First-principles data

According to PET-MAD-S 1.6 (machine-learned potential), LaY5As6 (space group C2/m, no. 12) (-2% biaxial strain in the (010) plane) has an energy relative to the unstrained cell of 10.10 meV/atom and a mean in-plane stress, positive in tension of -3.326 GPa.
At the PBEsol level, tetragonal CaTiO3 (space group I4/mcm) (-0.75% uniaxial strain along [110]) shows an energy relative to the unstrained cell of 0.578 meV/atom and a uniaxial stress, positive in tension of -2.221 GPa.
At the PBEsol level, stannite-type CZTSe (+2.25% shear strain between [110] and [001]) shows an energy relative to the unstrained cell of 1.247 meV/atom and a shear stress of 0.784 GPa.
At the SevenNet-l3i5 (machine-learned potential) level, CoPt (space group P-3m1, no. 164) (+1% biaxial strain in the (0001) plane, other dimensions held) (remark: doubtful: it relaxed to a cell whose proportions differ from the given one's by over 8%) shows an energy relative to the unstrained cell of 5.347 meV/atom and a mean in-plane stress, positive in tension of 5.843 GPa.
At the r2SCAN level, Al4PAsSb2 (space group Cm, no. 8) (+1.5% uniaxial strain along [001]) shows an energy relative to the unstrained cell of 1.813 meV/atom and a uniaxial stress, positive in tension of 1.537 GPa.
According to BKS (force field), moganite (silicon dioxide) (space group C2/c, no. 15) (-3% uniaxial strain along [100]) (remark: doubtful) has an energy relative to the unstrained cell of 3.786 meV/atom and a uniaxial stress, positive in tension of -3.252 GPa.
At the r2SCAN level, BaB2O4 (space group R3c) (+2% uniaxial strain along [0001]) shows an energy relative to the unstrained cell of 0.780 meV/atom and a uniaxial stress, positive in tension of 0.881 GPa.
According to PBEsol, TaVO5 (space group Pmc21) (+3% biaxial strain in the (001) plane) has an energy relative to the unstrained cell of 6.334 meV/atom and a mean in-plane stress, positive in tension of 2.522 GPa.
According to BEEF-vdW, molybdic oxide (space group Cmcm, no. 63) (-0.5% uniaxial strain along [010]) (remark: doubtful: it relaxed to a cell whose proportions differ from the given one's by over 8%) has an energy relative to the unstrained cell of 0.110 meV/atom and a uniaxial stress, positive in tension of -0.109 GPa.
At the r2SCAN+D3(BJ) level, AgGaP2Se6 (space group P-31c, no. 163) (+1% biaxial strain in the (0001) plane, other dimensions held) shows an energy relative to the unstrained cell of 1.827 meV/atom and a mean in-plane stress, positive in tension of 1.322 GPa.
According to rVV10, 1T-platinum(IV) sulfide (+6.75% shear strain between [11-20] and [0001]) has an energy relative to the unstrained cell of 7.508 meV/atom and a shear stress of 1.845 GPa.
At the r2SCAN level, Ru6CuRhAl16 (space group C2/m) (+3% biaxial strain in the (001) plane) (remark: doubtful) shows an energy relative to the unstrained cell of 19.76 meV/atom.
According to PET-OMat-S (machine-learned potential), Pd7PbP2 (space group I4/mmm, no. 139) (+2.4% biaxial strain in the (001) plane, other dimensions held) has an energy relative to the unstrained cell of 17.34 meV/atom and a mean in-plane stress, positive in tension of 6.696 GPa.
At the r2SCAN+D3(BJ) level, C16H24Cl2N2O4 (space group P-1, no. 2) (+1% biaxial strain in the (001) plane) shows an energy relative to the unstrained cell of 0.104 meV/atom and a mean in-plane stress, positive in tension of 0.218 GPa.
According to r2SCAN, Ba2LaRuO6 (space group R-3, no. 148) (+3% uniaxial strain along [0001], other dimensions held) (remark: doubtful: two programs disagree under PBEsol) has an energy relative to the unstrained cell of 6.478 meV/atom.
According to MACE-MPA-0 (machine-learned potential), YLuO3 (space group Pnma, no. 62) (+1.5% biaxial strain in the (100) plane) has an energy relative to the unstrained cell of 4.735 meV/atom and a mean in-plane stress, positive in tension of 3.632 GPa.